Calculated properties

Ce2SbON (P42/mmc) was studied in r²SCAN, where its magnetic moment per atom equals 0.00 Bohr magnetons per atom. Within HSE06, yttrium oxyiodide (P4/nmm) is found to have a computed minimum direct energy gap of 4.81 eV.